amorphous La2Si2O7, reaction Si-O + HCl → Si-Cl + H-O of one molecule with one Si-O bond, at one 1.61 Å bond picked for a low transition state, with the attacked Si bonded to 4 O, and the leaving O to 1 Si and 2 La at angles of 99° and 109° to the bond, in the product by r2SCAN+rVV10 (remark: a learned potential made the glass; other bonds change too; the molecule falls apart with no barrier; the attacked bond doesn't fully break) -> Bader charge on Si at the site of attack 3.18 e, Bader charge of the leaving oxygen -1.49 e, Bader charge of the chlorine from the molecule -0.76 e, partial charge (Bader) on the transferred H 0.67 e